crystal; symmetry; case; method; result
NbWCo10; P312; -; SevenNet-0 (machine-learned potential); lowest zone-centre optic mode frequency (negative when imaginary) 76.31 cm⁻¹
C12H12N2Te2; P-1; -; HSE06+D3(BJ); electron band mass 1.14 m_0
WSiC2; R3m; +1.6% [1-100] uniaxial strain; r2SCAN+rVV10; "mean density of states in a window of roughly ±0.2 eV centred on E_F 0.389 states/eV per atom; avg. Fermi velocity v_F 3.484 10⁵ m/s"
TlZnSbBr6; P312; -; DD-r2SCANH; calculated electronic band gap 3.83 eV
Nb3Ir4Ge4; Immm; -; vdW-DF; calculated electronic band gap 0.00 eV
Cs2PtTeO6; P-3m1; -; B3LYP; calculated electronic band gap 4.73 eV
Hg3GeO4; P1; -; DFT-r2SCAN; ΔH_f -0.86 eV per atom
Zn4S2SeTe; Ama2; -; Stillinger-Weber (force field); atomic volume 22.9 Å³/atom